an unsupported (111) nanosheet comprising 6 cationic layers of m-HfO2 (P21/c) (Hf-site La doping in the outermost metal layer, 2 La and 1 vacant O site per 49 Å² of film, uncapped) was studied in r2SCAN+rVV10 (remark: this method missed its lab check), where its relative energy of La at this site vs. the film center (negative if more stable here) equals -1.739 eV per La. Within PBEsol on r2SCAN+rVV10 geometries, a vacuum-separated Hf0.5Zr0.5O2 (101) slab containing 6 cation planes and constructed from the tetragonal structure (space group P42/nmc) (indexed on a 3.6 × 3.6 × 5.2 Å cell, Hf and Zr in alternate planes, with 2 H2O taken up on each face, doped with 1 La for Hf and 1 interstitial H per 45 Å² cell, dopants in the second cation layer at the face with the higher vacuum level before doping) (remark: the same calculation in r2SCAN+rVV10 missed its lab check) is found to have a relative energy of La at this site vs. the film center (negative if more stable here) of -0.581 eV per La.